Computed values

According to r²SCAN, orthorhombic La2CuScS5 (lanthanum copper scandium sulfide) (space group Cmc21) has a Sc quadrupolar coupling magnitude of 14.9 MHz and a Sc NQR frequency ν<sub>NQR</sub> (highest line) of 3.11 MHz. According to r2SCAN+rVV10, hexabromodisilane (space group C2/m, No. 12) has a K/G of 1.60, a longitudinal elastic wave velocity (v<sub>l</sub>) of 2.19 km/s, a transverse sound velocity of 1.28 km/s, a Debye velocity of 1.42 km/s, a Debye temperature of 132 K and a theoretical minimum κ<sub>L</sub> of 0.26 W/(m K). At the r2SCAN + SOC level, Ga<sub>2</sub>Fe<sub>7</sub>Y<sub>3</sub> (space group R-3m, No. 166) shows a spin magnetization μ₀M of 0.82 T. According to r²SCAN, ZnLa<sub>4</sub> (space group I4/mmm, No. 139) has a C<sub>11</sub> of 61.2 GPa, a C<sub>12</sub> of 12.1 GPa, a C<sub>13</sub> of 22.4 GPa, a C<sub>33</sub> of 48.7 GPa, a C<sub>44</sub> of 30.2 GPa and a C<sub>66</sub> of 15.9 GPa. According to r²SCAN, SrGa2Sn2 (space group I4/mmm) (remark: metallic, and in good metals electrons carry most of the heat) has a K/G of 4.61, a longitudinal elastic wave velocity (v<sub>l</sub>) of 3.28 km/s, a transverse sound velocity of 1.34 km/s, a Debye velocity of 1.52 km/s, a Debye temperature of 153 K and a theoretical minimum κ<sub>L</sub> of 0.38 W/(m K). At the r²SCAN level, La3CoSi3 (space group C2/m) shows a magnetic moment of 0.00 μB/atom. At the r²SCAN level, discandium carbide (space group Fd-3m, No. 227) shows an ε<sub>2</sub>^inter(0.5 eV) of 24, an ε<sub>2</sub>^inter(0.75 eV) of 16, an ε<sub>2</sub>^inter(1 eV) of 18, an ε<sub>2</sub>^inter(1.25 eV) of 10, an ε<sub>2</sub>^inter(1.5 eV) of 9.8 and an ε<sub>2</sub>^inter(2 eV) of 18. At the r2SCAN + SOC level, HgTl<sub>2</sub>SiS<sub>4</sub> (space group I-42m, No. 121) shows a VB spin splitting of 0.00 meV, a spin-splitting energy ΔE (CB) of 6 meV and a spin-splitting coefficient α<sub>CB</sub> of 0.14 eV Å. According to r²SCAN, Ga<sub>2</sub>Ru<sub>3</sub>Mg<sub>3</sub>B (space group P-62m, No. 189) has an ε<sub>2</sub>^inter(0.5 eV) of 44, an ε<sub>2</sub>^inter(0.75 eV) of 54, an ε<sub>2</sub>^inter(1 eV) of 33, an ε<sub>2</sub>^inter(1.25 eV) of 20, an ε<sub>2</sub>^inter(1.5 eV) of 20 and an ε<sub>2</sub>^inter(2 eV) of 17. At the r²SCAN level, Co<sub>2</sub>SrGeN (space group Cmcm, No. 63) shows an occupation n_3d per Co atom of 7.7, a mean energy of the filled cobalt 3d states measured from the Fermi level of -2.32 eV, an occupation n_4s per Ge atom of 1.5, a mean energy of the filled germanium 4s states measured from the Fermi level of -9.15 eV, an occupation n_4p per Ge atom of 3.3 and a mean energy of the filled germanium 4p states measured from the Fermi level of -3.15 eV. According to r²SCAN, NpUAc<sub>2</sub>O<sub>8</sub> (space group P-1, No. 2) has an E_above_hull of 65 meV per atom, an atomization energy per atom of 6.90 eV per atom, a density ρ of 9.63 g/cm3 and an E<sub>form</sub> (SOC) of -3.614 eV per atom. At the r2SCAN+U+rVV10 level, Tl2Ni(SeO3)2 (space group C2/m) shows a formation energy per atom of -0.90 eV per atom.